Simulation summary

1. an O vacancy with added Cl near the interface of amorphous La2O3 on amorphous SiO2, 1.8 Å into the amorphous La2O3 from interface 1: TASK (remark: one site in one model; the glass itself may hold the carrier; includes a wider rearrangement of the stack; the same calculation in HSE06 missed its lab check) +1/0 CTL referenced to the VBM of amorphous La<sub>2</sub>O<sub>3</sub> 4.07 eV, 0/-1 CTL referenced to the VBM of amorphous La<sub>2</sub>O<sub>3</sub> 4.65 eV